cubic OsAl (Pm3̄m), freestanding 2.33-nm-thick (110)-oriented thin film, 11 atomic layers, 300 K, current along [1-10] / r²SCAN (remark: not checked against measurements) / ballistic conductance per unit width G/W 28.4 G₀/nm / Sharvin conductance per unit cross section GSh/A 0.944 ×10¹⁵ S/m² / ballistic conductance per area normalized to the bulk value 0.695 / ratio of electrical conductivity to that of the bulk for a common constant relaxation time 0.529
PtAl (P213), free-standing 3.9 nm thick (100) film, 32 atomic layers, both faces Al/Pt-terminated and cut 0.92 Å above the next Al/Pt layer, 300 K, current along the more conductive in-plane <100> axis / r²SCAN (remark: not checked against measurements) / ballistic conductance per unit width G/W 8.67 G₀/nm / Sharvin conductance per unit cross section GSh/A 0.172 ×10¹⁵ S/m² / ballistic conductance per area normalized to the bulk value 0.851 / ratio of electrical conductivity to that of the bulk for a common constant relaxation time 0.778
orthorhombic ZrSi₂ (Cmcm), freestanding 0.55-nm-thick (001)-oriented thin film, 3 atomic layers, 300 K, current along [1-10] / PBEsol + non-self-consistent spin-orbit coupling on rescaled r2SCAN geometries (remark: not checked against measurements) / width-normalized ballistic conductance at ΔEF = -0.2 eV 3.63 G₀/nm / width-normalized ballistic conductance at ΔEF = -0.1 eV 3.65 G₀/nm / width-normalized ballistic conductance at ΔEF = +0.1 eV 3.46 G₀/nm / width-normalized ballistic conductance at ΔEF = +0.2 eV 2.81 G₀/nm
tetragonal Al₃Zr (I4/mmm), freestanding 1.94-nm-thick (001)-oriented thin film, D023 structure, 13 atomic layers, both faces Al-terminated and cut 2.14 Å above the next Al/Zr layer, 300 K, current along [110] / PBEsol on rescaled r2SCAN geometries (remark: not checked against measurements) / width-normalized ballistic conductance at ΔEF = -0.2 eV 9.94 G₀/nm / width-normalized ballistic conductance at ΔEF = -0.1 eV 11.7 G₀/nm / width-normalized ballistic conductance at ΔEF = +0.1 eV 13.8 G₀/nm / width-normalized ballistic conductance at ΔEF = +0.2 eV 13.6 G₀/nm